Computed values

Within r2SCAN+rVV10, MgZn3Te4 [I-42m, tetragonal] is found to have a shortest Zn–Te bond length of 2.64 Å and a shortest Mg–Te bond length of 2.76 Å.

Within r2SCAN+rVV10, C4H6I2S3 [P21/c, monoclinic] is found to have a shortest C–H bond length of 1.09 Å, a shortest C–S bond length of 1.69 Å, a shortest S–I bond length of 2.69 Å and a first-neighbor distance r(I–I) of 2.88 Å.

NiPt3Ge [Pnma] was studied in r2SCAN, where its shortest Pt–Ge bond length equals 2.49 Å and its shortest Ni–Pt bond length equals 2.59 Å.

LaRhPt2Ga4 [R-3m] was studied in r2SCAN, where its shortest Pt–Ga bond length equals 2.60 Å, its shortest Rh–Ga bond length equals 2.62 Å and its shortest La–Ga bond length equals 3.11 Å.

Cs2RbCeCl6 [Fm-3m, cubic] was studied in r2SCAN+U, where its shortest Ce–Cl bond length equals 2.74 Å, its shortest Rb–Cl bond length equals 3.09 Å and its shortest Cs–Cl bond length equals 4.13 Å.

Within r2SCAN, CrFeSb [F-43m, cubic] is found to have a shortest Cr–Fe bond length of 2.61 Å and a shortest Fe–Sb bond length of 2.61 Å.

TiNi2P2 [P-3m1, trigonal] was studied in r2SCAN, where its shortest Ni–P bond length equals 2.19 Å and its shortest Ti–P bond length equals 2.56 Å.

Within r2SCAN, TiPd9Sb2 [P4/mmm, tetragonal] is found to have a first-neighbor distance r(Pd–Pd) of 2.73 Å, a shortest Ti–Pd bond length of 2.73 Å and a shortest Pd–Sb bond length of 2.81 Å.